Computed values

Task: estimate the rVV10 result for neutral H_i in La2 Pt1 Si2 (C2/m) (30-atom supercell, referenced to the pure elements) (remark: doubtful: it includes the strain energy of another functional's geometry).
Answer: defect formation energy -0.69 eV